TiAl3 (I4/mmm), In substituting for Al (site 3 of 5), 4.17% In by BEEF-vdW -> density of states N(E) averaged over approximately EF ± 0.4 eV 0.401 states/eV per atom
Ir3Ru (#139), iron on the iridium site (FeIr) (site 2 of 2), 1 out of 24 by HSE03 (remark: doubtful) -> total spin magnetic moment of the cell 3.425 μ_B
IrSnS4 (P2/m) by rVV10 -> mean atomic volume 20.2 Å^3/atom
barium manganese tungstate (#139), sulfur on the oxygen site (SO), 1 out of 18 by DFT-PBEsol (remark: not the ground state) -> total spin magnetic moment of the cell 15 μ_B, largest single-site spin moment (m_max) 4.086 μ_B
Ga3In3As4Sb2 (#6), neutral gallium vacancy (VGa) (site 3 of 3), 24-atom supercell, elemental reference states by rev-vdW-DF2 (remark: doubtful: it includes the strain energy of another functional's geometry) -> ΔEf 1.27 eV
PtRu3W2 (#1) by DFT-r2SCAN -> unit cell dimension a 2.732 Å, lattice constant b 4.762 Å, c 7.289 Å, density 16.38 g/cm^3, average distance from each atom to its closest neighbor 2.665 Å, average distance from Pt to its 12 nearest neighbors 2.773 Å
NiCoZr4 (#97), neutral zirconium vacancy (VZr), 24-atom supercell, elemental reference states by N12 (remark: doubtful: it includes the strain energy of another functional's geometry) -> ΔEf 2.94 eV
Zn4ZrHf, thin film exposing the (100) face, ~8 Å thick ({11-20} of the parent hexagonal lattice) by optB88-vdW -> density of states N(E) averaged over approximately EF ± 0.2 eV 1.029 states/eV per atom